{"formula": "hydroxylated α-Al2O3(0001), with 15.3 bridging OH per nm²", "case": "Cl atom (bonded to Si; accepting 2 H bonds from O; one of 2 alike) of intact adsorbed Si2Cl6, coverage 0.73 per nm²", "xc": "r2SCAN on r2SCAN+rVV10 geometries", "remark": "partly dissociated, with a bond stretched by over 18%; a bond of the surface opens", "Bader charge of Cl (ground state) [e]": -0.70, "Bader charge of Cl (with the core hole, counting its charge) [e]": 0.01, "adsorbate's gain of Bader electrons with the core hole (which overstates the charge transfer)": 0.15, "range of the initial-state Cl 2p3/2 shifts over the like atoms (highest less lowest) [eV]": 0.30}
{"formula": "bare Cu(111) surface", "case": "Cl atom (in Cl2HSi; bonded to Si; one of 2 alike) of reacted SiHCl3 (split into Cl2HSi (on Cu) and Cl (on Cu)), adsorbed at a surface density of 1.14 × 10¹⁴ per cm²", "xc": "r2SCAN on r2SCAN+rVV10 geometries", "remark": "other products may be lower", "Bader charge of Cl (ground state) [e]": -0.74, "Bader charge of Cl (with the core hole, counting its charge) [e]": -0.06, "adsorbate's gain of Bader electrons with the core hole (which overstates the charge transfer)": 0.68, "range of the initial-state Cl 2p3/2 shifts over the like atoms (highest less lowest) [eV]": 0.12}
{"formula": "dried amorphous SiO2, with strained, exposed Si and 1.4 free OH per nm²", "case": "Cl atom (in Cl3Zr; bonded to Zr; one of 3 alike) of reacted ZrCl4 (split into Cl3Zr (on O) and Cl (on Si)), coverage 0.69 per nm²", "xc": "r2SCAN on r2SCAN+rVV10 geometries", "remark": "one small patch, and a learned potential made the glass; the surface is metastable, as it has a lower form; other products may be lower", "Bader charge of Cl (ground state) [e]": -0.61, "Bader charge of Cl (with the core hole, counting its charge) [e]": 0.10, "adsorbate's gain of Bader electrons with the core hole (which overstates the charge transfer)": 0.13}
{"formula": "bare (10-10) face of AlN", "case": "Cl atom (in CH3AlCl; bonded to Al, and to Al of the surface) of reacted AlMe2Cl (split into CH3AlCl (on Al and N) and CH3 (on Al)), adsorbed at a surface density of 1.08 × 10¹⁴ per cm²", "xc": "r2SCAN on r2SCAN+rVV10 geometries", "remark": "other products may be lower", "Bader charge of Cl (ground state) [e]": -0.86, "Bader charge of Cl (with the core hole, counting its charge) [e]": -0.08, "adsorbate's gain of Bader electrons with the core hole (which overstates the charge transfer)": 0.18}
{"formula": "palladium (Pd)", "sg": "Fm-3m, no. 225", "case": "interstitial Cl (Cl_i) diffusion, at the highest-energy saddle point for 3D diffusion, Cl coordinated by 7 Pd", "xc": "r²SCAN", "remark": "run without spin, though r2SCAN would give the crystal moments", "Bader charge of Cl [e]": -0.29, "Bader volume of Cl [Å³]": 12.5}
{"formula": "Si(100)-(2×1):H,NH2 with one of each on every dimer and all NH2 along the same edge of the row", "case": "Cl atom (bonded to Si; Cl-Si 2.08 Å) of intact adsorbed SiH2Cl2, adsorbed at a surface density of 0.85 × 10¹⁴ per cm²", "xc": "r2SCAN on r2SCAN+rVV10 geometries", "remark": "at best metastable, as a reacted form is lower", "Bader charge of Cl (ground state) [e]": -0.77, "Bader charge of Cl (with the core hole, counting its charge) [e]": 0.01, "adsorbate's gain of Bader electrons with the core hole (which overstates the charge transfer)": 0.14}
{"formula": "OH-terminated amorphous HfO2 (6.7 OH nm⁻²)", "case": "Cl atom (bonded to Hf; accepting an H bond from O; one of 3 alike) of intact adsorbed HfCl4, adsorbed at a surface density of 0.84 × 10¹⁴ per cm²", "xc": "r2SCAN on r2SCAN+rVV10 geometries", "remark": "one small patch, and a learned potential made the glass", "Bader charge of Cl (ground state) [e]": -0.67, "Bader charge of Cl (with the core hole, counting its charge) [e]": 0.06, "adsorbate's gain of Bader electrons with the core hole (which overstates the charge transfer)": 0.16, "range of the initial-state Cl 2p3/2 shifts over the like atoms (highest less lowest) [eV]": 0.32}
{"formula": "Ru(0001)-p(2×2)-O (θ = 1/4, hcp sites)", "case": "Cl atom (bonded to 3 Ru of the surface) of reacted SnCl4 (split into Cl3Sn (on O and Ru) and Cl (on Ru)), adsorbed at a surface density of 0.99 × 10¹⁴ per cm²", "xc": "r2SCAN on r2SCAN+rVV10 geometries", "remark": "other products may be lower", "Bader charge of Cl (ground state) [e]": -0.42, "Bader charge of Cl (with the core hole, counting its charge) [e]": 0.00, "adsorbate's gain of Bader electrons with the core hole (which overstates the charge transfer)": 0.63}
{"formula": "bare Ir(111) surface", "case": "Cl atom (bonded to Si, and to Ir of the surface) of intact adsorbed SiMe3Cl, adsorbed at a surface density of 0.98 × 10¹⁴ per cm²", "xc": "r2SCAN on r2SCAN+rVV10 geometries", "remark": "at best metastable, as a reacted form is lower", "Bader charge of Cl (ground state) [e]": -0.69, "Bader charge of Cl (with the core hole, counting its charge) [e]": -0.09, "adsorbate's gain of Bader electrons with the core hole (which overstates the charge transfer)": 0.35}
{"formula": "bare (110) face of NiAl", "case": "Cl atom (bonded to B, and to Al of the surface; one of 2 alike) of intact adsorbed BCl3, adsorbed at a surface density of 1.08 × 10¹⁴ per cm²", "xc": "r2SCAN on r2SCAN+rVV10 geometries", "Bader charge of Cl (ground state) [e]": -0.75, "Bader charge of Cl (with the core hole, counting its charge) [e]": -0.10, "adsorbate's gain of Bader electrons with the core hole (which overstates the charge transfer)": 0.51}
{"formula": "2H-tungsten(IV) selenide", "case": "Cl–H defect pair (Cl_Se–H_i), 2H polytype, at the measured lattice, charge 0, atom: Cl with 2 W at 2.54 Å and 2 Se at 2.93 Å, part of the defect", "xc": "r²SCAN", "Bader charge of Cl (ground state) [e]": -0.55}
{"formula": "bare (100) face of TiN", "case": "Cl atom (bonded to Si, and to Ti of the surface) of intact adsorbed SiMe3Cl, adsorbed at a surface density of 0.86 × 10¹⁴ per cm²", "xc": "r2SCAN on r2SCAN+rVV10 geometries", "remark": "at best metastable, as a reacted form is lower; the hole is probably overscreened in this small cell", "Bader charge of Cl (with the core hole, counting its charge) [e]": -0.15, "adsorbate's gain of Bader electrons with the core hole (which overstates the charge transfer)": 0.51}
{"formula": "OH-terminated amorphous InGaZnO4 (6.9 OH nm⁻²)", "case": "Cl atom (bonded to Si, and to Zn of the surface) of intact adsorbed Si2Cl6, adsorbed at a surface density of 0.86 × 10¹⁴ per cm²", "xc": "r2SCAN on r2SCAN+rVV10 geometries", "remark": "one small patch, and a learned potential made the glass; the surface is metastable, as it has a lower form; at best metastable, as a reacted form is lower; a bond of the surface opens", "Bader charge of Cl (ground state) [e]": -0.72, "Bader charge of Cl (with the core hole, counting its charge) [e]": -0.01, "adsorbate's gain of Bader electrons with the core hole (which overstates the charge transfer)": 0.20}
{"formula": "cobalt monoaluminide (CoAl)", "sg": "Pm-3m, no. 221", "case": "Cl bound to the Al vacancy, Cl adjacent to 8 Co and 1 Al", "xc": "r²SCAN", "remark": "run without spin, though r2SCAN would give the crystal moments", "Bader charge of Cl [e]": -0.72, "Bader volume of Cl [Å³]": 13.6}
{"formula": "(0001)-oriented β-Si3N4 with surface concentrations of 6.0 × 10¹⁴ NH2/cm² and 6.0 × 10¹⁴ NH/cm²", "case": "Cl atom (in BCl2H5HfN3; bonded to B; one of 2 alike) of the adsorbed product of the step Hf-N-H* + BCl3 → Hf-N-BCl2* + HCl (earlier: HfCl4 binds at N-H and loses Cl as HCl, then NH3 replaces the grafted group's Cl with NH2, releasing HCl (three times)), adsorbed at a surface density of 0.67 × 10¹⁴ per cm²", "xc": "r2SCAN on r2SCAN+rVV10 geometries", "remark": "the product may have lower forms", "Bader charge of Cl (ground state) [e]": -0.76, "Bader charge of Cl (with the core hole, counting its charge) [e]": 0.02, "adsorbate's gain of Bader electrons with the core hole (which overstates the charge transfer)": 0.14, "range of the initial-state Cl 2p3/2 shifts over the like atoms (highest less lowest) [eV]": 0.13}
{"formula": "clean (010) face of orthorhombic NiSi (Pnma, shortest axis b)", "case": "Cl atom (in Cl4Si2; bonded to Si; one of 2 alike) of reacted Si2Cl6 (split into Cl4Si2 (on Ni and Si) and 2 × Cl (on Si)), adsorbed at a surface density of 0.89 × 10¹⁴ per cm²", "xc": "r2SCAN on r2SCAN+rVV10 geometries", "remark": "the thin slab distorts; the surface is metastable, as it has a lower form; other products may be lower", "Bader charge of Cl (ground state) [e]": -0.74, "Bader charge of Cl (with the core hole, counting its charge) [e]": -0.05, "adsorbate's gain of Bader electrons with the core hole (which overstates the charge transfer)": 0.85, "range of the initial-state Cl 2p3/2 shifts over the like atoms (highest less lowest) [eV]": 0.33}